compound, space group, system, theory, remark, result
diamond cubic Si, Fd3̄m, "defect pair of N in an interstitial position and Te at a substitutional site, charge +1, Cs symmetry, local vibrational mode: the 2nd highest of 3", r²SCAN, -, mode kinetic energy fraction on the defect N 0.64; fractional contribution to the mode kinetic energy from a Si neighbour 1.74 Å away from the N of the defect 0.25; fractional contribution to the mode kinetic energy from a Si neighbour 1.76 Å away from the N of the defect 0.06; fractional contribution to the mode kinetic energy from a Si neighbour 1.71 Å away from the N of the defect 0.04; angle between ⟨111⟩ and the displacement of the defect N atom 27 °
alpha-quartz SiO2, P3221, "B on Si's site next to interstitial Li, charge 0, C1 but nearly C2 symmetry, local vibrational mode: the 4th highest of 4, in a phonon gap", r²SCAN, may lie within the host's longitudinal optical band, mode kinetic energy fraction on the defect B 0.66; mode kinetic energy fraction on the larger contributor of 2 nearby Si atoms 0.04; mode kinetic energy fraction on the smaller contributor of 2 nearby Si atoms 0.04; KE(O)/KE(mode) for O at 1.52 Å from defect B (higher ratio of 2 such atoms) 0.03; fraction of the mode's kinetic energy on an O atom 1.52 Å from the defect's B (smaller fraction of 2 such atoms) 0.03; KE(O)/KE(mode) for O at 1.44 Å from defect B (higher ratio of 2 such atoms) 0.03
4H-SiC, -, "defect pair of O in an interstitial position and Si on the C site, 4H polytype, charge 0, C1 symmetry, local vibrational mode: the 3rd highest of 3 found about its light atoms, an asymmetric Si-Si-Si stretch, in a phonon gap", r²SCAN, the structure changed as it relaxed, mode kinetic energy fraction on the defect Si 0.32; fraction of the mode's kinetic energy on one Si atom 2.11 Å from the defect Si atom 0.14; fraction of the mode's kinetic energy on one Si atom 2.14 Å from the defect Si atom 0.13; mode kinetic energy fraction on the defect O 0.10; fractional contribution to the mode kinetic energy from a Si neighbour 1.58 Å away from the O of the defect 0.09; tilt of the defect Si atom's oscillation direction away from the c-axis 66 °
baddeleyite-type HfO₂, -, "defect pair of substitutional Sc on the Hf site and substitutional C on the O site, charge +2, at a 3-fold site of O, C1 symmetry, local vibrational mode: the highest of 2, mainly a stretch of O-C", r²SCAN, -, "mode kinetic energy fraction on the defect C 0.62; modal KE fraction (O neighbour, 1.37 Å from defect C) 0.34; modal KE fraction (O neighbour, 1.44 Å from defect C) 0.03"
beta-Si₃N₄, -, "substitutional Mg on the Si site, charge -2, Cs symmetry, local vibrational mode: the 2nd highest of 3, mostly of atoms other than the defect's Mg", r²SCAN, -, "KE(N)/KE(mode) for N at 1.94 Å from defect Mg (higher ratio of 2 such atoms) 0.38; fraction of the mode's kinetic energy on an N atom 1.94 Å from the defect's Mg (smaller fraction of 2 such atoms) 0.31; modal KE fraction (N neighbour, 1.95 Å from defect Mg) 0.04"
wurtzite GaN, -, "defect pair of substitutional F on the N site and substitutional B on the Ga site, charge 0, C3v symmetry, local vibrational mode: the 2nd highest of 5, 2-fold degenerate", r²SCAN, may lie within the host's longitudinal optical band, "mode kinetic energy fraction on the defect B 0.45; modal KE fraction (N neighbour, 1.62 Å from defect B) 0.13; KE(N)/KE(mode) for N at 1.61 Å from defect B (higher ratio of 2 such atoms) 0.08; fraction of the mode's kinetic energy on an N atom 1.61 Å from the defect's B (smaller fraction of 2 such atoms) 0.08; mode kinetic energy fraction on the defect F 0.03"
ZnGaInO₄, P2/m, "N in an interstitial position, Ga and Zn ordered in rows, charge +3, C1 symmetry, local vibrational mode: the 2nd highest of 3 found about its light atoms, mainly a stretch of O-N", r²SCAN, further local modes may be missing, "mode kinetic energy fraction on the defect N 0.65; modal KE fraction (O neighbour, 1.28 Å from defect N) 0.33; modal KE fraction (O neighbour, 1.25 Å from defect N) 0.02"
α-Al₂O₃, R3̄c, "defect pair of H in an interstitial position and substitutional Hf on the Al site, charge -1, C1 but nearly C3 symmetry, local vibrational mode: the 3rd highest of 3", r²SCAN, -, "mode kinetic energy fraction on the defect H 0.93; modal KE fraction (O neighbour, 2.07 Å from defect H) 0.02; tilt of the defect H atom's oscillation direction away from the c-axis 89 °"